With HSE06 ΔSCF, we obtain for a C atom (bonded to 1 C at 1.57 Å and 3 Si at 1.92 to 1.94 Å; 1.7 Å from the defect's centre; 5.9 Å into the 4H-SiC from the interface at the C face (000-1) of 4H-SiC) at a Si vacancy (charge +1; spin moment 1 μB; 6.4 Å into the 4H-SiC from the interface at the C face (000-1) of 4H-SiC) in a stack of 4H-SiC with SiO2 films on its polar faces (remark: atoms' shifts narrowly missed their lab check; one small model of the interface; the mean of any spin-split line; atoms move off their sites) a C 1s core-level shift relative to the mean binding energy inside defect-free 4H-SiC of 1.12 eV.